Simulation summary

Q: What does AM05 give for a neutral Cl vacancy (site 2 of 2) in Na3Li3Cl4I2 (P2/m) (24 atoms/cell)?
A: The net spin magnetisation per cell is 1 Bohr magnetons and the highest spin magnetic moment among all atomic sites is 0.036 Bohr magnetons.

Q: What does EAM (force field) give for Co3Pd (Pmm2)?
A: The bulk modulus is 179 GPa.